Calculated properties

[PBEsol+D3(BJ)] CsLiMgS2 in C2/m, Te substituting for S (5-fold site), 1 in 12 (remark: doubtful: it includes the strain energy of another functional's geometry): substitution energy = 1.8 eV